Computed values

Within r2SCAN on HSE06 geometries, the Cr-Au pair ($\mathrm{Cr_{i}}$–$\mathrm{Au_{Si}}$) in diamond cubic Si in Fd$\bar{3}$m, cubic (charge +1, spin 1, about C3v symmetry, nucleus: Cr with 9 Si at 2.49 to 2.77 Å and 1 Au at 2.59 Å, part of the defect and with the most spin) (remark: not checked against measurements; may be spin-contaminated) is found to have a ⁵³Cr quadrupolar coupling constant C$_{Q}$ of 2.10 MHz.